{"formula": "Ca2Zn2S3O", "sg": "Pmm2", "xc": "optB88-vdW+U", "remark": "doubtful: it includes the strain energy of another functional's geometry", "ΔE_mix vs. Pmmn CaZnO2 and Pmmn CaZnS2 [meV/atom]": 110.2}